GaMnGe (P4/nmm), Rh substitutional on Ge (RhGe), 1 in 8; DFT-PBEsol; near-Fermi-level density of states (DOS, window half-width ≈ 0.4 eV) 0.509 states/eV per atom; DOS spin polarization near E_F -18.67 %; total spin moment m_s of the cell 14.88 μB; largest local spin magnetic moment μ_spin 2.048 μB